Simulation summary

[rigid-ion Morse (force field)] BaO (No. 194), wurtzite-type initial configuration: cell volume per atom = 25.9 Å^3/atom
[rev-vdW-DF2] AuCaSi₃ (No. 107): cell volume per atom = 18.6 Å^3/atom